Calculated properties

formula; symmetry; system; theory; remark; result
YGa2Ge2; P-3m1; on the lattice of YAl2Ge2; HSE06; -; DOS near E_F (about ±0.2 eV) 0.284 states/eV per atom
SrCa3Rh4Sn4; I4mm; -; HISS; -; cell volume per atom 23.8 Å^3/atom
TaV3Pd4; I4mm; -; PBEsol; -; cell volume per atom 14.5 Å^3/atom
MgTl2SeSTe2; P1; -; LDA; doubtful: it includes the strain energy of another functional's geometry; formation energy per atom -0.35 eV atom⁻¹
Sb2S5; C2/c; -; LDA; -; lowest zone-center optical phonon frequency (negative if imaginary) 36.13 cm^-1
Ga2Al2BAs5; R3m; +0.5% biaxial strain in the (10-10) plane; MGGAC; -; calculated minimum direct band gap 0.941 eV
InGaSTe2; Cc; -1% biaxial strain in the (001) plane; r2SCAN; -; "lattice parameter a 12.49 Å; length of lattice vector b 7.154 Å; unit cell dimension c 8.168 Å; crystal density 4.989 g cm⁻³; mean NN distance 2.431 Å; shortest Te–X distance (X in the first shell) 2.643 Å"
Sr2TiRuO6; I4/m; at 5 GPa; HSE06; -; max. atomic spin moment m_s 1.487 μ_B
Nb4CN; Cmmm; -; MS1; -; cell volume per atom 13.9 Å^3/atom
Sc3Ni; Immm; -; optB88-vdW; -; DOS near E_F (about ±0.4 eV) 1.054 states/eV per atom
ScZrRuPt; F-43m; -1% biaxial strain in the (001) plane; MS2; -; "DOS near E_F (about ±0.2 eV) 0.697 states/eV per atom; mean Fermi velocity ⟨v_F⟩ 4.361 10⁵ m/s; E_strain -1.599 meV/atom; avg. in-plane stress (+ = tension) 0.985 GPa"
Nb8Te3Se; I4mm; -; rVV10; -; K_0 66 GPa